We ran RPBE//rev-vdW-DF2 on the step SiH₂I₂* → SiHI₂* + H* on O-precovered CsCl-type RuSi(110) (Ru/Si termination, 12.3 O nm⁻²) (lateral cell area: 0.97 nm²) (remark: the surface itself rearranges; the layer rearranges into a lower form than its reference; it may split as it lands; the layer has a lower arrangement that the search missed; counts from the reactant's rearranged layer; the search may have missed a lower arrangement of the layer; may include a further rebuilding of the surface; the reactant is unbound in this method, so this means little) and found that its activation barrier relative to the adsorbed reactant is 1.30 eV.